| compound | case | theory | remark | FWHM at 0 K of the luminescence from hole capture by a centre of charge 0 [eV] |
|---|---|---|---|---|
| baddeleyite-type HfO$_2$ | substitutional F on the O site, O site, CN = 3 (Hf), d$_{avg}$ = 2.08 Å, M = 0 μB (q = +1), 1 μB (q = 0) | DD-r²SCAN | the host also self-traps holes; such values missed their lab check | 0.56 |